Calculated properties

Rh₂Sc₇Se₂ (No. 44)
functional: r2SCAN
Sc 3d projected DOS at the Fermi level (states/eV per Sc atom): 0.82
Rh 4d projected DOS at the Fermi level (states/eV per Rh atom): 0.19
Se 4p projected DOS at the Fermi level (states/eV per Se atom): 0.028

VHfB₄ (No. 191)
functional: r2SCAN
Hf 5d projected DOS at the Fermi level (states/eV per Hf atom): 0.29
V 3d projected DOS at the Fermi level (states/eV per V atom): 1.15
B 2p projected DOS at the Fermi level (states/eV per B atom): 0.080

Ga₃ZnLa₃ (No. 12)
functional: r2SCAN
La 5d projected DOS at the Fermi level (states/eV per La atom): 0.76
La 4f projected DOS at the Fermi level (states/eV per La atom): 0.076
Zn 3d projected DOS at the Fermi level (states/eV per Zn atom): 0.010
Ga 4s projected DOS at the Fermi level (states/eV per Ga atom): 0.017
Ga 4p projected DOS at the Fermi level (states/eV per Ga atom): 0.37

TaS₄I (No. 15)
functional: r2SCAN+rVV10
Ta 5d projected DOS at the Fermi level (states/eV per Ta atom): 0.27
S 3p projected DOS at the Fermi level (states/eV per S atom): 0.035
I 5p projected DOS at the Fermi level (states/eV per I atom): 0.048

SnRh₈Sb₂ (No. 71)
functional: r2SCAN
Rh 4d projected DOS at the Fermi level (states/eV per Rh atom): 0.63
Sn 5s projected DOS at the Fermi level (states/eV per Sn atom): 0.038
Sn 5p projected DOS at the Fermi level (states/eV per Sn atom): 0.14
Sb 5s projected DOS at the Fermi level (states/eV per Sb atom): 0.016
Sb 5p projected DOS at the Fermi level (states/eV per Sb atom): 0.21

In₂Pd₃Sr₂ (No. 12)
functional: r2SCAN
Sr 4d projected DOS at the Fermi level (states/eV per Sr atom): 0.49
Pd 4d projected DOS at the Fermi level (states/eV per Pd atom): 0.22
In 5s projected DOS at the Fermi level (states/eV per In atom): 0.076
In 5p projected DOS at the Fermi level (states/eV per In atom): 0.76

RuNiLa₂ (No. 38)
functional: r2SCAN
La 5d projected DOS at the Fermi level (states/eV per La atom): 0.27
La 4f projected DOS at the Fermi level (states/eV per La atom): 0.033
Ni 3d projected DOS at the Fermi level (states/eV per Ni atom): 0.28
Ru 4d projected DOS at the Fermi level (states/eV per Ru atom): 0.47

Mn21Ga2C6 (C2)
functional: r2SCAN
Mn 3d projected DOS at the Fermi level (states/eV per Mn atom): 0.59
Ga 4s projected DOS at the Fermi level (states/eV per Ga atom): 0.030
Ga 4p projected DOS at the Fermi level (states/eV per Ga atom): 0.29
C 2p projected DOS at the Fermi level (states/eV per C atom): 0.11

MnTi₆Te₂ (No. 189)
functional: r2SCAN
Ti 3d projected DOS at the Fermi level (states/eV per Ti atom): 0.84
Mn 3d projected DOS at the Fermi level (states/eV per Mn atom): 0.52
Te 5s projected DOS at the Fermi level (states/eV per Te atom): 0.005
Te 5p projected DOS at the Fermi level (states/eV per Te atom): 0.035

V2Ni5Pt5 (C2/m)
functional: r2SCAN
V 3d projected DOS at the Fermi level (states/eV per V atom): 1.18
Ni 3d projected DOS at the Fermi level (states/eV per Ni atom): 1.05
Pt 5d projected DOS at the Fermi level (states/eV per Pt atom): 0.46

Mo₂Y₄Si₃C₃ (No. 15)
functional: r2SCAN
Y 4d projected DOS at the Fermi level (states/eV per Y atom): 0.39
Mo 4d projected DOS at the Fermi level (states/eV per Mo atom): 0.67
Si 3p projected DOS at the Fermi level (states/eV per Si atom): 0.24
C 2p projected DOS at the Fermi level (states/eV per C atom): 0.11

Fe2AlSi (P4/mmm)
functional: r2SCAN
Fe 3d projected DOS at the Fermi level (states/eV per Fe atom): 1.15
Al 3p projected DOS at the Fermi level (states/eV per Al atom): 0.094
Si 3p projected DOS at the Fermi level (states/eV per Si atom): 0.083